With HSE06 hybrid DFT, we obtain for a F substitutional on O adjacent to an Al substitutional on Hf in polar orthorhombic hafnia in Pca2_1 (charge -1, spin 1/2, on the O site with 3 Hf at a mean 2.10 Å, about C1 symmetry, nucleus: Hf with 7 O at 2.05 to 2.28 Å, 3.24 Å from the atom with the most spin) (remark: hardly checked against measurements for such a metal; this charge is never the stable one; the electron may be partly the host's own; the orbital term is left out, and may be large; the isotropic part lacks core polarization) an isotropic hyperfine coupling constant of ¹⁷⁷Hf of -1.08 MHz and a ¹⁷⁷Hf anisotropic hyperfine parameter b (A∥ = a + 2b) of 7.94 MHz.